- monoclinic ordered Ga0.75Al0.25N in Pm: DFT (r2SCAN) optical dielectric constant calculated with r2SCAN 5.05